We ran a mean-field microkinetic model on RPBE//rev-vdW-DF2 (worse than guessing on published processes) on thermal ALD of WSi$_2$ on the Si-terminated (112) face of WSi$_2$ in its tetragonal structure (WCl$_6$ pulse then Si$_3$H$_8$ pulse) (doses: 10 Pa for 2 s then 100 Pa for 10 s, with 5 s purges) (remark: this model missed its lab check; some by-products' volatility is assumed; saturation is unsure, as dense layers rebuild the surface; no growth of WSi2; that may be false, as this functional puts deposition too far uphill; not yet steady) and found that its net Si loading per cycle at T = 100 °C is -0.014 atoms/nm² and its net W loading per cycle at T = 100 °C is 0.00 atoms/nm².
We ran CCSD(T) with measured sublimation enthalpies on the reaction MoO2I2(g) + 3 BH3(g) → Mo(s) + BHI2(g) + 2 BH2OH(g) + H2(g) and found that its heat of reaction at 298 K (ΔH) is -4.44 eV.
We ran r²SCAN with HSE06 band edges on aluminum on the carbon site (Al$_\text{C}$) in 3C-SiC (best-case growth conditions for incorporation, μ_Al = 0 eV and μ_C = -0.59 eV with the elemental standard states as zero) (remark: not checked against measurements) and found that its ΔE$_f$(q = +2) with the Fermi energy at the VBM is 4.75 eV, its ΔE$_f$(q = +1) with the Fermi energy at the VBM is 5.78 eV, its ΔE$_f$(q = 0) with the Fermi energy at the VBM is 7.26 eV, its ΔE$_f$(q = -1) with the Fermi energy at the VBM is 9.22 eV and its ΔH$_f$ (E$_F$ = E$_{VBM}$ + E$_g$/2) is 6.89 eV.
We ran PBE0-D3(BJ)//ωB97X-D3(BJ) on Cl⁺ fragment ion production via e⁻ + ZnCl(NH$_2$) → Zn(NH$_2$) + Cl⁺ + 2e⁻ in the gas phase (remark: not checked against measurements) and found that its 0 K thermochemical threshold energy is 17.50 eV.
We ran r²SCAN+rVV10 on a 5-layer stack of WS2 in AbA BaB AcA CaC AcA stacking (stacking notation starts at the bottom, capitals mark anions) (remark: not checked against measurements) and found that its mean electrostatic potential at the atomic positions in layer 2 referenced to that in layer 1 (bottom layer counted first) is 7.2 mV, its Δn$_e$ transferred upwards from layer 1 to layer 2 is -0.10 ×10¹² cm⁻², its mean electrostatic potential at the atomic positions in layer 3 referenced to that in layer 2 (bottom layer counted first) is -55.0 mV, its Δn$_e$ transferred upwards from layer 2 to layer 3 is 1.70 ×10¹² cm⁻², its mean electrostatic potential at the atomic positions in layer 4 referenced to that in layer 3 (bottom layer counted first) is -0.9 mV and its Δn$_e$ transferred upwards from layer 3 to layer 4 is -0.02 ×10¹² cm⁻².
When surface decomposition of SiHCH2CHCH2* to SiCH2CHCH2* + H* on the Si termination of NiSi2(111) is calculated with rev-vdW-DF2, the stretched Si-H bond length in the TS geometry (bond breaking) is 2.00 Å, the imaginary frequency of the transition state (magnitude, rigid slab) is 891 1/cm, the net Bader charge of the adsorbate at the transition state is -1.11 e and the zero-point energy correction to the forward activation energy is -0.10 eV.
We ran DD-r²SCAN on a zirconium-site vacancy (V$_\text{Zr}$) in baddeleyite (ZrO$_2$) (spin magnetic moments of 0 and 1 μB in charge states 0 and -1, respectively) and found that its mass-weighted lattice relaxation ΔQ between the 0 and -1 charge states is 5.08 amu^½ Å and its largest atomic displacement between the 0 and -1 charge states is 0.82 Å.
When an O atom (bonded to 1 In and 2 Ga; 3.34 Å from the defect) at interstitial H (charge -1; as H on metal; nearest metals In at 1.7 Å, Ga at 2.3 Å, In at 3.0 Å, Ga at 3.2 Å and Ga at 3.2 Å) in In-Ga-O in the amorphous phase (In:Ga at. ratio 3:1) is calculated with DFT-r2SCAN (remark: such values missed their lab check; a learned potential made the glass; the structure isn't a minimum in HSE06; usually not the lowest form at this charge; includes a lasting rearrangement of the glass), the oxygen-17 quadrupolar coupling C_Q is 4.75 MHz and the quadrupolar asymmetry parameter η$_Q$ is 0.57.
When 1,2,4-triazole adsorbed on TiN(111), with a full layer of O in the places of the next N, and H on one O in three (coverage 1.08 per nm², intact) is calculated with vdW-DF2 (remark: not checked against measurements; an idealized termination), the E$_{slab}$+ads − E$_{slab}$ − E$_{ads}$,free is -0.78 eV.
When the reaction AlH(CH3)2F* + IrF5* → Al(CH3)2F* + IrHF5* on Al/Ir-terminated IrAl(110) is calculated with RPBE//rev-vdW-DF2 (remark: a bond is so stretched that an adsorbate may be little more than its pieces; only an estimate, as no saddle converged), the energy barrier measured from the isolated adsorbed reactants is 0.90 eV.
When the etch step (*O)3SiF + H2S(g) → (*O)2SiF(SH) + *OH (H2S breaking the Si-O back bond) on (101) surface of α-cristobalite SiO$_2$ with a single-silanol density of 4.9 nm⁻² (1.63 nm² supercell) is calculated with r²SCAN+rVV10 (remark: not checked against measurements), the reactant adsorption energy (negative if bound) is -0.48 eV, the E$_{rxn}$ (product minus isolated reactants) is 1.10 eV and the energy change on forming the product from the separated reactants at the most favourable site identified is 0.35 eV.
When an ordered monolayer of the sulfonic acid C6H6O3S (R-SO3H → RSO3* + H*, R = phenyl, H* on a surface anion) on bare (111) surface of Cu$_2$O (molecules packed at 3.23 per nm², 1 to a cell) is calculated with rev-vdW-DF2 (remark: not checked against measurements; a non-stoichiometric surface may be more stable; includes a rearrangement of the surface), the average reaction energy per adsorbate (uncoated surface and gas as reference, negative = favourable) is -2.30 eV and the reaction energy per unit area relative to the uncoated surface and gas-phase molecules (negative = favorable) is -7.4 eV/nm².
When La,Nb co-doped antipolar orthorhombic Pbca ZrO$_2$ with 6.25% La and 6.25% Nb on the cation sites (unstressed, disorder represented by a single Zr$_{28}$La$_2$Nb$_2$O$_{64}$ quasirandom cell) is calculated with DFT (LDA) (remark: not checked against measurements), the energy difference from the polar Pca2_1 phase, E − E(Pca2_1) is -12.6 meV per formula unit.
When an isolated neutral Ti–Ni atom pair (pair energy minus the sum of the isolated-atom energies, lowest state found) is calculated with scalar-relativistic LDA (remark: not checked against measurements), the interaction energy ΔE$_{int}$ at 1.8 Å is -4.393 eV.
When Ce-doped polar orthorhombic Hf$_{0.5}$Zr$_{0.5}$O$_2$ (Pca2₁) with Ce on 6.25% of cation sites ((111) growth plane, -2% biaxial strain, disorder represented by a single quasi-random Hf$_{15}$Zr$_{15}$Ce$_2$O$_{64}$ supercell) is calculated with r²SCAN+rVV10, the effective coordination number of Ce is 6.7, the mean Ce bond length is 2.251 Å, the effective coordination number of Hf is 6.8, the mean Hf bond length is 2.121 Å, the effective coordination number of Zr is 6.8 and the mean Zr bond length is 2.134 Å.
We ran HSE06+rVV10 on r²SCAN+rVV10 geometries on an isolated Cr atom on suspended defect-free single-layer h-BN, strained 4% biaxially in tension (remark: not checked against measurements; assumes that the spin changes freely) and found that its through-sheet diffusion barrier from where the atom lands is 4.93 eV.
When the reaction Ru(C6H6)(chd)* → Ru(cyclo[CH2CHCHCHCHCH])(C6H6)* + H* on Ru(0001) (chd: 1,3-cyclohexadiene) is calculated with RPBE//rev-vdW-DF2, the E$_a$,app (from the gas-phase reactant) is 1.16 eV.
We ran LAK on r²SCAN geometries on an O atom (bonded to 3 Ga at 1.85 to 2.02 Å) in low-density amorphous InGaZnO$_4$ (5.53 g/cm³) (defect-free, melt-quenched sample 8) (remark: such values missed their lab check; a learned potential made the glass) and found that its oxygen-17 quadrupolar coupling C_Q is 5.01 MHz.
We ran HSE06 on r²SCAN+rVV10 geometries on 3-layer MoS$_2$ with AbA BcB CbC stacking (stacking notation starts at the bottom, capitals mark anions) (remark: not checked against measurements) and found that its proportion of the conduction-band-edge state localised in layer 2 from the bottom is 0.00 % and its proportion of the conduction-band-edge state localised in layer 3 from the bottom is 0.00 %.
When a Zn atom (bonded to 4 O; 3.54 Å from the defect) at an O vacancy holding one H (charge +1; as H on metal; the missing O was bonded to 1 Ga and 3 Zn; nearest metals Zn at 1.5 Å, Zn at 2.1 Å, Zn at 2.1 Å, Ga at 2.4 Å and Zn at 3.4 Å) in Ga-Zn-O in the amorphous phase (Ga:Zn at. ratio 1:5) is calculated with DFT-r2SCAN (remark: not checked against measurements; a learned potential made the glass; without the cell's charged background, about 0.2 eV higher per unit of positive charge; with the core hole its sign may differ), the ΔE$_B$(Zn 1s, initial state) with respect to the pristine-film Zn average is -0.15 eV and the initial-state contribution to the Zn 1s binding energy shift, referenced to the same atom with no defect present is -0.15 eV.
When perovskite SrTiO3 with 1 Y for Ti and 1 F for O in 8 formula units (lowest arrangement found, stress-free, space group P1, pseudocubic axes a ≤ b ≤ c, single domain at 0 K and fixed strain) is calculated with DFT (LDA) (remark: the same calculation in r2SCAN+rVV10 missed its lab check; the cell is polar, so this may be a frozen ferroelectric's response; omits the quantum motion that keeps real SrTiO3 non-polar), the lowest principal static k-value is 48.8, the middle principal value of the diagonalised static permittivity tensor is 62.5 and the highest principal value of the static permittivity tensor is 77.0.
When a Ga atom (bonded to 5 O; 3.67 Å from the defect) at an O vacancy holding two H (charge 0; as two H on metals; the missing O was bonded to 3 In; nearest metals In at 2.1 Å, In at 2.1 Å, In at 2.1 Å, Ga at 3.2 Å and Zn at 3.7 Å) in a-In–Ga–Zn–O with cation ratio In:Ga:Zn = 1:2:1 is calculated with DFT-r2SCAN (remark: such values missed their lab check; a learned potential made the glass), the ⁷¹Ga quadrupole coupling C_Q (eQV_zz/h) is -11.2 MHz and the quadrupolar asymmetry parameter η$_Q$ is 0.73.
We ran LAK with a full core hole on r²SCAN geometries on an O atom (neighbours Ga at 1.82 Å (which has 4 O), Ga at 1.87 Å (5 O), Zn at 2.01 Å (5 O); 3.31 Å from the defect) at an O vacancy (charge +2; the missing O was bonded to 1 In, 1 Ga and 1 Zn; nearest metals In at 2.4 Å, Zn at 2.4 Å, Ga at 3.2 Å, Ga at 3.3 Å and In at 3.4 Å) in amorphous In-Ga-Zn oxide (In:Ga:Zn = 1:3:2) (1 eV broadening, energy scale calibrated to ZnO's measured peak) (remark: such values missed their lab check; a learned potential made the glass; includes a lasting rearrangement of the glass) and found that its O K-edge XANES onset energy at σ = 0.25 Mb is 532.15 eV, its O K-edge absorption centroid position in the 528–548 eV window is 538.84 eV, its photon energy of the 1st of 3 absorption maxima at the oxygen K edge is 534.0 eV, its O K-edge absorption peak energy (2nd of 3 peaks) is 536.9 eV and its position of the 3rd of 3 oxygen K-edge X-ray absorption peaks is 540.2 eV.
When the reaction SiCl2N(C(CH3)(NCH3))(CH3)* → SiClN(C(CH3)(NCH3))(CH3)* + Cl* on Si-terminated IrSi(011) (axes b < a < c) is calculated with harmonic transition-state theory on RPBE//rev-vdW-DF2, the log10(k$_f$/s⁻¹) at 200 °C is 11.3, the log10(k$_f$/s⁻¹) at 300 °C is 11.5, the log10(k$_f$/s⁻¹) at 400 °C is 11.6 and the log10 k$_b$ (s⁻¹ per site, unit coverages) at 300 °C is 3.3.
When the gas-phase dissociation AlMeF2 → AlF2 + CH3 is calculated with PBE0-D3(BJ)//ωB97X-D3(BJ) (remark: not checked against measurements), the bond dissociation energy (BDE) at 0 K is 3.49 eV.
We ran ωB97M-V/SMD//B3LYP-D4 on the reaction of the H$_2$PO$_4$⁻ anion with Ga(OH)$_2$(H$_2$O)–NHGa(OH)$_2$(H$_2$O) (model compound for GaN) that cleaves the Ga–N linkage in water (3 extra explicit H2O, [etchant] = 1 M, incoming ligand coordinates to the metal first) (remark: this method missed its lab check; includes the metal's uptake of water; the metal may hold too few waters; forms with a further bridge, which can be much lower, were left out) and found that its electronic energy change on forming the reactant complex from the isolated reactants is -85.7 kJ mol⁻¹, its electronic energy of transition state 1 (gallium–oxygen bond formation) referenced to the infinitely separated reactants is -68.0 kJ mol⁻¹, its electronic energy, with respect to the isolated reactants, of the intermediate with the bond unbroken and a new group other than H2O bound to the metal centre is -106.8 kJ mol⁻¹, its electronic energy of the second saddle point (Ga-N breaking) relative to the separated-reactant asymptote is -55.3 kJ mol⁻¹ and its product complex (PC) electronic energy relative to infinitely separated reactants is -108.0 kJ mol⁻¹.
When the yttrium-vacancy pair (Y$_\text{Hf}$–V$_\text{O}$) in baddeleyite-type HfO$_2$ (charge state 0, total spin 1/2, O site with CN = 3 (avg. O–Hf 2.08 Å), point group ≈ C1) is calculated with DD-PBE0 on HSE06 geometries, the total spin-up minus spin-down population of the Hf atoms is 0.52 electrons, the total spin-up minus spin-down population of the O atoms is 0.32 electrons and the total spin-up minus spin-down population of the Y atoms is 0.16 electrons.
When the reactant complex of the gas-phase reaction HfCp2Cl2 + SiF(OH)(OSiH3)2 → Hf(OSiF(OSiH3)2)CpCl2 + CpH (singlet; second reactant: a molecular model of a silanol beside a fluoride; surface modeled: silica) is calculated with ωB97M-V//ωB97X-D3(BJ) (remark: not checked against measurements), the ΔH_298 with respect to the isolated reactants is -43.7 kJ mol⁻¹.
When an O atom (bonded to 3 In and 1 Zn at 1.96 to 2.28 Å) in a-In–Ga–Zn–O with cation ratio In:Ga:Zn = 5:1:3 (defect-free, melt-quenched sample 2) is calculated with DFT-r2SCAN (remark: such values missed their lab check; a learned potential made the glass), the oxygen-17 quadrupolar coupling C_Q is -1.43 MHz and the quadrupolar asymmetry parameter η$_Q$ is 0.28.
We ran ωB97M-V/C-PCM//B3LYP-D4 on Si–Ge bond cleavage in SiH$_2$F-GeH$_3$ (a cluster model of SiGe) by F⁻ in aqueous solution (3 additional explicit water molecules, 1 M etchant, associative mechanism) (remark: this method missed its lab check; in ωB97M-V/SMD it lies below a neighboring minimum, so is no barrier from that side) and found that its Gibbs free energy of TS2 (Si–O bond formation) relative to the separated reactants at 25 °C is 28.5 kJ mol⁻¹.
When [Si(C$_2$HO$_4$)(OH)$_3$(H$_2$O)] dissolved in water (trigonal bipyramidal, singlet, ligand bound by 1 carboxyl O, protonated at carboxyl O; ligand, in any protonation state: oxalate) is calculated with B3LYP-D4/C-PCM with no outer waters, the d(O–H) of the most positively charged hydrogen is 0.974 Å, the ZPE correction is 283.1 kJ mol⁻¹ and the number of atoms directly bonded to the silicon atom is 5.
We ran r²SCAN+rVV10 on a single Mo adatom at an A step (with a square microfacet) of Co(0001) (remark: functionals disagree on its spin) and found that its adatom energy at the step bottom relative to the terrace is -0.813 eV.